First-principles data

Formula & Space group & Method & Re ε$_r$ at 633 nm wavelength & Imaginary permittivity ε″ at 633 nm \\
\hline
Sr$_2$MgPd$_4$Si$_3$ & P-4m2, No. 115 & r²SCAN & -8.8 & 11 \\
Y2Ni3ZnSi4 & P-4m2 & r²SCAN & 4.7 & 13 \\
ZrTiC2 & R-3m & r²SCAN & 5.2 & 16 \\
TiIr$_4$Zn$_3$ & I4/mmm, No. 139 & r²SCAN & 7.8 & 22 \\